Calculated properties

yttrium borate(110) surface in Cmcm by r2SCAN meta-GGA → ionisation energy 6.37 eV
ZrDy2S5(001) surface in Pnma by r2SCAN meta-GGA (remark: 4f levels left out) → ionisation energy 6.39 eV
TlYP2Se6 in P21, (001) surface by r2SCAN+rVV10 → ionisation energy 5.08 eV
RhLiGeO4(101) surface in Imma by r2SCAN meta-GGA → ionisation energy 5.50 eV
AlBiSeCl4(001) surface in I-4 by r2SCAN+rVV10 → ionisation energy 7.16 eV
Ga2Si2O7(11-1) surface in C2/c by r2SCAN+rVV10 → ionisation energy 8.35 eV
Mg2SbN3 in C2/m, (131) surface by r2SCAN meta-GGA → ionisation energy 4.80 eV
Al2GeTe in P-4m2, (112) surface by r2SCAN meta-GGA → ionisation energy 5.10 eV
ZnSrBr4(103) surface in I41/a by r2SCAN meta-GGA → ionisation energy 7.39 eV
SrSeO4 in P21/c, (011) surface by r2SCAN meta-GGA → ionisation energy 7.59 eV
PbIn2Te(110) surface in I-42d by r2SCAN+rVV10 → ionisation energy 4.36 eV
AlGe3C3N(010) surface in Pm by r2SCAN meta-GGA → ionisation energy 4.93 eV
PdCa4O6(11-20) surface in R-3c by r2SCAN meta-GGA → ionisation energy 4.29 eV
rubidium tetraperoxotantalate(101) surface in I-42m by r2SCAN meta-GGA → ionisation energy 3.83 eV
2H-zinc sulphide(11-20) surface by r2SCAN meta-GGA → ionisation energy 6.37 eV; vs experimental value: ZnS (phase not stated): ionisation energy = 7.5 eV
ilmenite-type TlSbO3 in R-3, (0001) surface by r2SCAN+rVV10 → ionisation energy 5.56 eV